Calculated properties

## vacancy-ordered double perovskite rubidium hexachloropalladate, (111) surface plane, thickness t = 22.7 Å
DFT (PBEsol) results
surface formation energy: 0.08 J m⁻²

## AgCoAs<sub>4</sub> (R-3m, rhombohedral), (11-20) surface plane, thickness t = 4.2 Å
MACE-MPA-0 (machine-learned potential) results
surface formation energy: 0.36 J m⁻²